TiO₂:Al (rutile, 2 Al_Ti + 1 V_O in 16 f.u.), lowest-energy configuration found, (110) film under +2% biaxial strain, space group Cm, ideal rutile axes with a ≤ b, single domain at 0 K and constant strain / GGA-PBEsol (remark: the same calculation in r2SCAN+rVV10 missed its lab check; the rutile cell can't hold a distortion that may lower it; for one orientation of the dopants; the cell is polar, so this may be a frozen ferroelectric's response; undoped rutile TiO2 comes out much too soft) / orientationally averaged static dielectric constant: 225 / static εr perpendicular to the film surface: 51.7 / zero-frequency relative permittivity along a: 265 / total (electronic + ionic) dielectric constant along b: 265 / c-axis static dielectric constant: 144
TiO₂:La (rutile, 2 La_Ti + 1 V_O in 8 f.u.), (001) film, +2% biaxial misfit strain, most stable of the configurations tested, P1 phase, ideal rutile frame with a ≤ b, mechanically clamped single domain at 0 K / GGA-PBEsol (remark: the same calculation in r2SCAN+rVV10 missed its lab check; the rutile cell is partly reconstructed; the cell is polar, so this may be a frozen ferroelectric's response; undoped rutile TiO2 comes out much too soft) / orientationally averaged static dielectric constant: 32.5 / static εr perpendicular to the film surface: 33.2 / zero-frequency relative permittivity along a: 31.4 / total (electronic + ionic) dielectric constant along b: 32.6 / c-axis static dielectric constant: 33.6
monoclinic (P21/c) ZrO2 with Sc on 6.25% of the cation sites and compensating vacancies on 1.56% of the O sites, clamped to the polar phase's (111) plane at +3% biaxial strain, in its own lowest orientation, one quasi-random Zr30Sc2O63 cell / GGA-PBEsol (remark: not checked against measurements) / average low-frequency dielectric constant at constant strain: 22.0 / static εzz at fixed strain, z along the film normal, the long axis at about 55° and the twofold axis at about 55° to z, and z within the obtuse angle: 22.1 / average high-frequency dielectric constant ε∞: 5.39 / smallest principal component of the clamped static dielectric tensor: 18.1 / intermediate principal static dielectric constant at constant strain: 23.0 / greatest principal value of the static relative permittivity tensor at zero strain change: 24.8
tetragonal P42/nmc HfO₂ with Te substituting 12.5% of the cations, zero stress, one Hf₂₈Te₄O₆₄ special quasirandom structure (SQS) / r²SCAN (remark: the same calculation in r2SCAN+rVV10 missed its lab check; the tetragonal cell is distorted, and is tetragonal only on average) / average low-frequency dielectric constant at constant strain: 35.5 / smallest principal component of the clamped static dielectric tensor: 22.1 / intermediate principal static dielectric constant at constant strain: 35.8 / greatest principal value of the static relative permittivity tensor at zero strain change: 48.7
t-Hf₀.₅Zr₀.₅O₂:Sc (P42/nmc) with 12.5% Sc on the cation sublattice and 3.12% charge-compensating V_O on the O sublattice, zero stress, one Hf₁₄Zr₁₄Sc₄O₆₂ special quasirandom structure (SQS) / HSE (remark: the same calculation in r2SCAN+rVV10 missed its lab check) / average low-frequency dielectric constant at constant strain: 47.8 / smallest principal component of the clamped static dielectric tensor: 20.2 / intermediate principal static dielectric constant at constant strain: 50.7 / greatest principal value of the static relative permittivity tensor at zero strain change: 72.6
Ge- and Ti-codoped o-Hf₀.₅Zr₀.₅O₂ (Pca2₁), Ge at 3.12% and Ti at 3.12% of the cation sublattice, zero stress, one Hf₁₅Zr₁₅GeTiO₆₄ special quasirandom structure (SQS) / GGA-PBEsol / average low-frequency dielectric constant at constant strain: 26.4 / static relative permittivity εr along the long axis a at constant strain: 22.1 / low-frequency dielectric constant along [010], clamped cell: 29.3 / ε33^S (static, polar axis c): 27.7
anatase-structured TiO₂, (001) film clamped to the lattice of LaNiO3, space group I41/amd, the ideal anatase cell's axes a ≤ b, single domain at 0 K and fixed strain / r2SCAN+rVV10 with PBEsol's Born charges and ε∞ (remark: this method missed its lab check) / orientationally averaged static dielectric constant: 56.6 / static εr perpendicular to the film surface: 27.4 / zero-frequency relative permittivity along a: 71.3 / total (electronic + ionic) dielectric constant along b: 71.3 / c-axis static dielectric constant: 27.4
anatase polymorph of TiO₂ with 1 O-site vacancy and substitution of 2 Ti by Bi per 12 formula units, most stable configuration found, cell and ions fully relaxed, P1 symmetry, ideal anatase axes (a ≤ b), single-domain response at fixed strain, T = 0 K / GGA-PBEsol (remark: the same calculation in r2SCAN+rVV10 missed its lab check; the anatase cell is partly reconstructed) / orientationally averaged static dielectric constant: 28.3 / zero-frequency relative permittivity along a: 29.6 / total (electronic + ionic) dielectric constant along b: 29.7 / c-axis static dielectric constant: 25.5
polar orthorhombic (Pca21) ZrO2 with Al on 6.25% of the cation sites and compensating vacancies on 1.56% of the O sites, (001) film at 0% biaxial strain, one quasi-random Zr30Al2O63 cell / r²SCAN (remark: not checked against measurements) / average low-frequency dielectric constant at constant strain: 29.5 / clamped out-of-plane dielectric constant of the film (static): 37.6 / average high-frequency dielectric constant ε∞: 4.91 / static relative permittivity εr along the long axis a at constant strain: 21.2 / low-frequency dielectric constant along [010], clamped cell: 29.6 / ε33^S (static, polar axis c): 37.6
rutile TiO₂ supercell (8 formula units) with 2 Ga and 1 W substituting for Ti atoms, most stable configuration found, fully relaxed cell, C2 symmetry, parent rutile axes a ≤ b, monodomain response at 0 K and fixed strain / r2SCAN+rVV10 with PBEsol's Born charges and ε∞ (remark: this method missed its lab check; functionals disagree over twofold along one direction; functionals disagree on whether it's polar; the cell is polar, so this may be a frozen ferroelectric's response; undoped rutile TiO2 comes out much too soft) / orientationally averaged static dielectric constant: 129 / zero-frequency relative permittivity along a: 162 / total (electronic + ionic) dielectric constant along b: 162 / c-axis static dielectric constant: 64.3
Hf₀.₅Zr₀.₅O₂ (polar orthorhombic, Pca2_1) co-doped with La on 3.12% and Sc on 3.12% of cation sites, with charge-compensating vacancies on 1.56% of the O sublattice, zero stress, one Hf₁₅Zr₁₅LaScO₆₃ special quasirandom structure (SQS) / GGA-PBEsol / average low-frequency dielectric constant at constant strain: 24.8 / static relative permittivity εr along the long axis a at constant strain: 21.9 / low-frequency dielectric constant along [010], clamped cell: 26.3 / ε33^S (static, polar axis c): 26.1
anatase TiO2 with 1 Y for Ti and 1 interstitial Li in 8 formula units, lowest arrangement found, stress-free, space group P1, the ideal anatase cell's axes a ≤ b, single domain at 0 K and fixed strain / GGA-PBEsol (remark: the same calculation in r2SCAN+rVV10 missed its lab check; functionals give different space groups; the cell is polar, so this may be a frozen ferroelectric's response) / orientationally averaged static dielectric constant: 46.0 / zero-frequency relative permittivity along a: 38.5 / total (electronic + ionic) dielectric constant along b: 76.6 / c-axis static dielectric constant: 22.9